First-principles data

[r²SCAN+rVV10 with HSE06 band edges] Pr2O2Se (0001) (P-3m1) on MoTe2 (0001) (P63/mmc) (remark: 4f levels left out): valence offset (film less substrate) = 0.223 eV, conduction offset (film less substrate) = 2.02 eV
[r²SCAN+rVV10] MgCN2 (magnesium cyanamide) [#166]: work of adhesion to Ag(111) by r2SCAN+rVV10 = 0.58 J/m², energy of the interface with Ag(111) by r2SCAN+rVV10 = 1.28 J/m², wetting ratio with Ag(111) by r2SCAN+rVV10 = 0.25
[r²SCAN+rVV10 with HSE06 band edges] Pr2O2Se (01-11) (P-3m1) on Cu3NbSe4 (100) (P-43m) (remark: 4f levels left out): valence offset (film less substrate) = 0.000747 eV, conduction offset (film less substrate) = 0.855 eV
[r²SCAN+rVV10] CdSe (110) (F-43m) with a Hf3Al3C5 (0001) (P63/mmc) overlayer (remark: this method failed a lab check: work of separation): work of separation = 1.55 J/m²
[r²SCAN+rVV10 with HSE06 band edges] R3c ZnSnO3(11-20) on P21/c SrNb2O6(010), fit 2: valence offset (film less substrate) = -0.151 eV, conduction offset (film less substrate) = -1.51 eV
[r²SCAN+rVV10 with HSE06 band edges] MgAl2O4 (100) (Fd-3m) on Ge (100) (Fd-3m), coincidence cell 2: valence offset (film less substrate) = -4.09 eV, conduction offset (film less substrate) = 2.51 eV
[dielectric-dependent PBE0] a-Si0.8Ta0.2O2.1 deposited on 4H-SiC (remark: a learned potential made the glass): calculated insulator gap = 8.24 eV
[r²SCAN+rVV10] ZnSe (110) (F-43m) with a PrScO3 (100) (Pnma) overlayer: work of separation = 1.22 J/m², shortest distance across = 1.95 Å, interface dipole = -1.10 eV
[r²SCAN+rVV10] Fm-3m Pt(110) on C2/m Ga2O3(100): shortest distance across = 2.27 Å, interface dipole = 0.738 eV
[r²SCAN+rVV10 with HSE06 band edges] ZrSe3 (001) (P21/m) on ZnO (11-20) (P63mc): valence offset (film less substrate) = 0.721 eV, conduction offset (film less substrate) = -0.854 eV
[r²SCAN+rVV10 with HSE06 band edges] I41/amd Sn(100) on R-3 ZnSnF6(01-12) (remark: this method failed a lab check: a barrier's change between two metals on one substrate): electron barrier = 0.136 eV, hole barrier = 6.19 eV
[r²SCAN+rVV10 with HSE06 band edges] Pm-3m TmTl(100) on Pmna PdP2O6(210) (remark: this method failed a lab check: a barrier's change between two metals on one substrate; 4f levels left out): electron barrier = 0.522 eV, hole barrier = 3.43 eV
[r²SCAN+rVV10 with HSE06 band edges] CuInSe2 (110) (I-42d) on GaAs (110) (F-43m): valence offset (film less substrate) = -0.277 eV, conduction offset (film less substrate) = -0.841 eV
[r²SCAN+rVV10] ZrRu (111) (Pm-3m) with a TiSe2 (0001) (P-3m1) overlayer: work of separation = 2.30 J/m², shortest distance across = 2.43 Å, contact potential = 1.35 eV
[r²SCAN+rVV10 with HSE06 band edges] Gd3BiO3 (100) (C2/m) on NdOCl (001) (P4/nmm) (remark: 4f levels left out): valence offset (film less substrate) = 5.36 eV, conduction offset (film less substrate) = 0.0422 eV
[r²SCAN+rVV10] Ca3Ti2O7 (100) (Cmc21) with a Mo (111) (Im-3m) overlayer: shortest distance across = 1.97 Å, interface dipole = 2.37 eV
[r²SCAN+rVV10] In2O3 (110) (bixbyite type) with a Tl (0001) overlayer: spacing = 2.39 Å
[r²SCAN+rVV10 with HSE06 band edges] TiO2 (101) (I41/amd) on Au2O3 (010) (Fdd2): valence offset (film less substrate) = -0.898 eV, conduction offset (film less substrate) = 0.194 eV
[r²SCAN+rVV10] HfO2 (110) (Fm-3m) with an Au (110) (Fm-3m) overlayer: shortest distance across = 2.31 Å, interface dipole = 1.06 eV
[r2SCAN meta-GGA] Zn2Sn2AsP3 [#5]: calculated band gap = 1.00 eV
[r²SCAN with HSE06 band edges] Ho/AlAs (001) Schottky junction (remark: this method failed a lab check: a barrier's change between two contacts on one III–V crystal; this method failed a lab check: a barrier's change between two nitrides or other such compounds on Si or Ge; 4f levels left out): electron barrier = 0.436 eV, hole barrier = 1.56 eV
[r²SCAN+rVV10] Ga2AsP (100) (P-4m2) [zincblende (110)] with a TiC (100) (Fm-3m) overlayer, coincidence cell 3: shortest distance across = 1.82 Å, interface dipole = 0.0972 eV
[r²SCAN+rVV10] Pm-3m TmAu(110) on C2/m SrBi2O4(100) (remark: this method failed a lab check: work of separation): work of separation = 1.16 J/m²
[r²SCAN+rVV10] Zr3GeO8 (001) (I-42m) with an AlB2 (0001) (P6/mmm) overlayer: shortest distance across = 1.76 Å, interface dipole = 0.329 eV